Computed values

Task: estimate the PBEsol + harmonic transition-state theory on rescaled r2SCAN geometries and vibrations result for interstitial fluorine diffusion in W (tungsten) in Im3̄m (HF/H₂ atmosphere at 1 bar per gas, treated as a dilute solid solution with no compound precipitation) (remark: not checked against measurements).
Answer: log₁₀[Φ/(atoms m⁻¹ s⁻¹)] at 100 °C -63.8, log₁₀[Φ/(atoms m⁻¹ s⁻¹)] at 400 °C -27.6 and log₁₀[Φ/(atoms m⁻¹ s⁻¹)] at 800 °C -10.7

Task: estimate the ωB97M-V//ωB97X-D3(BJ) result for the gas-phase reaction Hf(N(CH3)2)3Cp + Si(OH)(NH2)3 → Hf(OSi(NH2)3)(N(CH3)2)2Cp + HN(CH3)2 (second reactant: a molecular model of a silanol on nitride; surface modeled: silicon nitride) (remark: not checked against measurements).
Answer: ΔH_rxn at 298 K -94.0 kJ/mol, molar Gibbs energy change on reaction at 100 °C and a pressure of 1 bar -85.2 kJ/mol, molar Gibbs energy change on reaction at 200 °C and a pressure of 1 bar -82.2 kJ/mol, molar Gibbs energy change on reaction at 300 °C and a pressure of 1 bar -79.0 kJ/mol and molar Gibbs energy change on reaction at 400 °C and a pressure of 1 bar -75.6 kJ/mol

Task: estimate the HSE06+D3(BJ)//r2SCAN+rVV10 result for bare rutile TiO2(110) (remark: depends on the slab's thickness; a thin slab's edges, which may be those of its other face).
Answer: valence band maximum relative to the vacuum level -8.27 eV and conduction band minimum relative to the vacuum level -4.88 eV

Task: estimate the DFT (PBEsol) result for a free-standing 0.64 nm diameter [110] nanowire of Pt in Fm-3m (6 atoms per repeat) (remark: this method missed its lab check on elements' work functions).
Answer: electron work function 5.57 eV

Task: estimate the harmonic transition-state theory on rev-vdW-DF2 result for the dissociation of adsorbed C₂H₅ into adsorbed CH₃CH and H on Ru(101̄5) (remark: this method missed its lab check on barriers).
Answer: log10 of the forward rate coefficient in s⁻¹ at 200 °C 9.5, log10 of the forward rate coefficient in s⁻¹ at 300 °C 10.2, log10 of the forward rate coefficient in s⁻¹ at 400 °C 10.8 and log10 of the reverse rate constant in s⁻¹ at 300 °C, per site at unit coverages 6.9

Task: estimate the PBEsol ΔSCF on HSE06 geometries result for the mean line of the regular Si atoms inside the amorphous SiO2 in a stack of nitrided Si(110)/SiO₂ stack (remark: one small model of the interface; includes this model's interface dipole).
Answer: XPS binding energy of Si 2p with respect to the silicon valence band edge, calibrated to a single experimental line 103.23 eV

Q: What does r2SCAN-D4//ωB97X-D3(BJ) give for the gas-phase dissociation AlMe2(SH) → AlMe2 + SH (remark: not checked against measurements)?
A: The bond dissociation energy D_0 is 4.08 eV.

Q: What does rev-vdW-DF2 give for N₂H₄/Rh(111) with 1.9 acac nm⁻² preadsorbed (1.57 nm² cell, acac: acetylacetonate) (remark: this method missed its lab check on clean surfaces)?
A: The energy of adsorption (negative = exothermic) is -2.08 eV.